Calculated properties

DFT-LDA run on ordered Mg0.75Zn0.25O (space group Pmmm), +2% biaxial strain parallel to (100), zero out-of-plane strain finished: energy relative to the unstrained cell = 9.577 meV/atom, mean in-plane stress, positive in tension = 7.904 GPa
MACE-MPA-0 (machine-learned potential) run on Rh2LaO6 (space group P-31m), +2.4% biaxial strain parallel to (10-10), zero out-of-plane strain finished: energy relative to the unstrained cell = 13.28 meV/atom, mean in-plane stress, positive in tension = 6.100 GPa